1. amorphous SiO2 with 4.1 OH per nm², reaction O-H* + Hf(MeCp)2Me(OMe) → O-Hf(MeCp)2(OMe)* + CH4 (Hf(MeCp)2Me(OMe) = methoxo(methyl)bis(methylcyclopentadienyl)hafnium) at a full inhibitor layer of trimethoxy(propyl)silane (bound by Si(nPr)(OMe)3 + H* → SiC5H13O2* + CH4O; 2.8 per nm²), less one molecule per cell,, 1.45 nm² cell: r2SCAN+rVV10 (remark: not checked against measurements; a spectator ligand has slipped on or left its metal; one patch of a glass that a learned potential made; the slab has a lower form) reaction energy from the separated reactants to the adsorbed products -1.55 eV
2. clean NiSi(010) slab (Miller indices referred to the Pnma cell with b shortest), C atom (in C2H5S; bonded to 2 H, C and S) of reacted EtSH (split into C2H5S (on Si) and H (on Si)), adsorbed at a surface density of 0.89 × 10¹⁴ per cm²: r2SCAN ΔSCF on r2SCAN+rVV10 geometries (remark: its lab check passed, but had no case like this; the thin slab distorts; the surface is metastable, as it has a lower form; other products may be lower) C 1s XPS peak position on a Fermi-referenced binding-energy scale calibrated with one measured line 285.01 eV
3. bare p(2x2) Si(100) slab with buckled Si–Si dimers, band of the symmetric C-H stretch of CH3 bonded to Si (3 modes per cell) at the reacting site after the step SiMe3(NMe2) → SiMe3* + NMe2*, 1.2 nm² supercell: r2SCAN+rVV10 (remark: the product may have lower forms) harmonic wave number of the lowest-energy mode in the band 2987 1/cm, harmonic wavenumber of the highest mode in the band 3010 1/cm
4. In-Zn-O in the amorphous phase (In:Zn at. ratio 1:3), Zn atom (bonded to 4 O at 1.96 to 2.04 Å), melt-quench model no. 3, without defects: DFT (r2SCAN) (remark: such values missed their lab check; a learned potential made the glass) C_Q(⁶⁷Zn) 16.6 MHz, ηQ 0.24
5. loss of one H atom from adsorbed CH3CH2CH2C to the W(110) surface, leaving CH3CH2CHC* and H*: optB88-vdW//rev-vdW-DF2 (remark: the same calculation in rev-vdW-DF2 missed its lab check) activation energy from the adsorbed reactant 0.49 eV
6. NO adlayer on Si-terminated CoSi2(111), 1.12 nm² surface supercell: optB88-vdW//rev-vdW-DF2 (remark: not checked against measurements; the surface itself rearranges; at best metastable in rev-vdW-DF2) average adsorption energy per adsorbate at a coverage of 8.1 nm⁻² (negative if bound) -2.14 eV
7. transfer of N(CH3)2 from adsorbed Al(N(CH3)2)I to the Al-terminated Al3Ti(110) surface leaving adsorbed AlI: RPBE//rev-vdW-DF2 activation energy from the adsorbed reactant 0.93 eV
8. polar orthorhombic (Pca21) HfO2 with Ti on 6.25% of the cation sites, stress-free, one quasi-random Hf30Ti2O64 cell, single domain, axis 1 the long one and 3 along the polarization as counted from fluorite: r2SCAN+rVV10 (remark: not checked against measurements) piezo coefficient d33 -2.1 pm/V, piezo coefficient d31 -4.4 pm/V, piezo coefficient d32 -2.1 pm/V, piezo coefficient d15 -4.1 pm/V, piezo coefficient d24 6.7 pm/V, effective thin-film piezoelectric constant d33,f, clamped in plane, along c -3.90 pm/V
9. ZrSiO4 [I41/amd], interstitial K: DD-RSH-CAM (remark: a lower state may be missing; the carriers may be the host's own; this method missed its lab check on levels) luminescence band width at room temperature for capture of a hole by the defect with charge 0 0.66 eV
10. COH* dissociation into OH* and C* on the Al/Ni-terminated NiAl(110) surface: rev-vdW-DF2 (remark: this method missed its lab check) activation energy from the adsorbed reactant 0.32 eV
11. rutile-type TiO2, monodomain C2/c phase in a (111) film, in-plane lattice taken 25% of the way from unstrained to that of MoO2, ideal rutile axes a ≤ b, fixed cell at 0 K: r2SCAN+rVV10 with PBEsol's Born charges and ε∞ (remark: this method missed its lab check; undoped rutile TiO2 comes out much too soft) out-of-plane εr between E = −1 and +1 MV/cm 221, out-of-plane polarization change ΔP⊥ under an applied field of 1 MV/cm 19.46 μC/cm2, energy stored per unit volume at a through-thickness field of 1 MV/cm 9.23 J/cm³
12. amorphous TiO2 with 4.1 OH per nm², reaction O-H* + Ru(EtCp)2 → O-Ru(EtCp)* + EtCpH (Ru(EtCp)2 = bis(ethylcyclopentadienyl)ruthenium) at a full inhibitor layer of butanethiol (bound by BuSH + OH* → C4H9S* + H2O; 2.7 per nm²), less one molecule per cell,, 1.46 nm² cell: r2SCAN+rVV10 (remark: one patch of a glass that a learned potential made) transition-state Bader charge of the reacting H atom 0.52 e, transition-state Bader charge of the reacting Ru atom 0.78 e, transition-state Bader charge of the reacting C atom -0.18 e